| crystal | space group | method | magnetization M [μB per atom] |
|---|---|---|---|
| tetragonal ScRu2Be2 | P4/mbm | r2SCAN meta-GGA | 0.00 |
| trigonal RbLiOsBr6 | P312 | r2SCAN+rVV10 | 0.00 |
| monoclinic Sc6Zr3In | P2_1/m | r2SCAN meta-GGA | 0.01 |
| rhombohedral Sr3CaRhO6 | R-3c | r2SCAN meta-GGA | 0.09 |
| monoclinic Cu2InIrO6 | C2/c | r2SCAN+U | 0.00 |
| V5Co8 | R-3m | r2SCAN meta-GGA | 0.75 |
| monoclinic Na2Ag3OsO6 | C2/m | r2SCAN meta-GGA | 0.00 |
| orthorhombic VCr2Ga | Ama2 | r2SCAN meta-GGA | 0.12 |